Within PBEsol, SiC (space group P$\bar{6}$m2) (uniaxial strain ∥ [1$\bar{1}$00]: -2%) (remark: doubtful) is found to have a m$_h$* (harmonic average over directions) of 0.732 m_0. As measured, unstrained SiC (α, hexagonal, P63mc) has a hole mass of 1 m_e.
Within PBE, Zr$_3$Si$_3$N$_8$ (space group P$\bar{6}$) (biaxially strained by -1.6% in the (0001) plane) is found to have a strain energy E$_s$ of 6.412 meV/atom and an avg. in-plane stress (+ = tension) of -4.076 GPa.